{"formula": "Ni-decorated Σ9 (221)[1-10] symmetric tilt grain boundary in fcc Cu", "case": "solute coverage 1.3 atoms/nm²", "xc": "RPBE", "remark": "the same calculation in r2SCAN missed its lab check; the solute's site lies off the boundary plane", "segregation energy at the most stable site, relative to the most stable site in bulk Cu (negative = bound) [eV]": 0.00}